Computed values

RPBE//r2SCAN+rVV10 predicts that the reaction Zr* + 4 F* + 2 pyridine(g) → Zr vacancy + ZrF4(py)2(g) (py = pyridine) at a top Zr atom (originally bonded to 6 F) on amorphous ZrF4 (1.39 nm² cell) (remark: not checked against measurements; one site of one small amorphous model) has an overall ΔE per removed atom of 0.26 eV.